cation-codoped polar orthorhombic ZrO2 containing Gd (3.12% of cation sites) and Nb (3.12% of cation sites), zero stress, one Zr30GdNbO64 special quasirandom structure (SQS) by PBEsol (remark: not checked against measurements) => bulk modulus K (VRH) 202 GPa, shear modulus G (VRH) 101 GPa
ZrO2 (polar orthorhombic Pca2₁) doped with Sb on 12.5% of the cation sublattice and charge-balanced by vacancies on 3.12% of O sites, zero stress, one Zr28Sb4O62 special quasirandom structure (SQS) by PBEsol (remark: not checked against measurements; uncertain, as one strain is very soft) => bulk modulus K (VRH) 162 GPa, shear modulus G (VRH) 76 GPa
monoclinic (P21/c) ZrO2 with N on 6.25% of the anion sites and compensating vacancies on 3.12% of the O sites, stress-free, Zr32O58N4 cell by r2SCAN+rVV10 (remark: not checked against measurements) => bulk modulus K (VRH) 208 GPa, shear modulus G (VRH) 92 GPa
ZrO2 (polar orthorhombic Pca2₁) doped with Fe on 18.8% of the cation sublattice and charge-balanced by vacancies on 4.69% of O sites, zero stress, one Zr26Fe6O61 special quasirandom structure (SQS) by r2SCAN (remark: not checked against measurements) => bulk modulus K (VRH) 146 GPa, shear modulus G (VRH) 72 GPa
ZrO2 in the polar orthorhombic Pca2_1 structure with Gd replacing 6.25% and Sc replacing 6.25% of the cations, charge-balanced by vacancies on 3.12% of the O sites, zero stress, one Zr28Gd2Sc2O62 special quasirandom structure (SQS) by r2SCAN+rVV10 (remark: not checked against measurements; a more distorted form of the stress-free polar phase is lower) => bulk modulus K (VRH) 206 GPa, shear modulus G (VRH) 91 GPa
Y/Ta co-doped tetragonal ZrO2 (P42/nmc) with 3.12% Y and 3.12% Ta on the cation sites, zero stress, one Zr30YTaO64 special quasirandom structure (SQS) by r2SCAN+rVV10 (remark: not checked against measurements) => bulk modulus K (VRH) 192 GPa, shear modulus G (VRH) 65 GPa
Hf0.5Zr0.5O2 (polar orthorhombic Pca2₁) doped with Cr on 6.25% of the cation sublattice and charge-balanced by vacancies on 1.56% of O sites, zero stress, one Hf15Zr15Cr2O63 special quasirandom structure (SQS) by r2SCAN (remark: not checked against measurements) => bulk modulus K (VRH) 199 GPa, shear modulus G (VRH) 102 GPa
La-doped tetragonal (P42/nmc) ZrO2 with La on 6.25% of cation sites and compensating vacancies on 1.56% of O sites, zero stress, one Zr30La2O63 special quasirandom structure (SQS) by r2SCAN+rVV10 (remark: not checked against measurements) => bulk modulus K (VRH) 180 GPa, shear modulus G (VRH) 61 GPa
P21/c monoclinic phase of Hf0.5Zr0.5O2 with Co dopants at 9.38% of cation sites and charge-neutralizing O vacancies at 4.69% of sites, zero stress, one Zr15Hf14Co3O61 special quasirandom structure (SQS) by r2SCAN+rVV10 (remark: not checked against measurements) => bulk modulus K (VRH) 192 GPa, shear modulus G (VRH) 86 GPa
tetragonal (P42/nmc) HfO2 with Ce on 12.5% of the cation sites, with the dopants filling adjacent cation planes in turn, normal to the polar phase's c axis, stress-free, Hf28Ce4O64 cell by r2SCAN+rVV10 (remark: not checked against measurements; the tetragonal cell is distorted, and is tetragonal only on average) => bulk modulus K (VRH) 235 GPa, shear modulus G (VRH) 83 GPa
Hf0.5Zr0.5O2 (polar orthorhombic Pca2₁) doped with Sm on 6.25% of the cation sublattice and charge-balanced by vacancies on 1.56% of O sites, zero stress, one Hf15Zr15Sm2O63 special quasirandom structure (SQS) by PBEsol (remark: not checked against measurements) => bulk modulus K (VRH) 204 GPa, shear modulus G (VRH) 98 GPa
polar orthorhombic (Pca21) HfO2 with Fe on 18.8% of the cation sites and compensating vacancies on 4.69% of the O sites, stress-free, one quasi-random Hf26Fe6O61 cell by HSE06 (remark: not checked against measurements) => bulk modulus K (VRH) 164 GPa, shear modulus G (VRH) 82 GPa